α-Ga2O3 (R-3c) doped with Nb on 6.25% of the Ga sites (2.6×10²¹ cm⁻³), without spin-orbit coupling, periodic arrangement of neutral dopant atoms, undoped bulk r2SCAN cell dimensions by HSE06 on r2SCAN geometries (remark: not checked against measurements) -> calculated mean energy of the majority-spin Nb d level in the gap (above the valence band edge) 4.22 eV, calculated bottom of the majority-spin Nb d level in the gap (above the valence band edge) 4.18 eV, calculated top of the majority-spin Nb d level in the gap (above the valence band edge) 4.26 eV, filling of the majority-spin Nb d level in the gap 100 %, share on Nb of the majority-spin Nb d level in the gap 80 %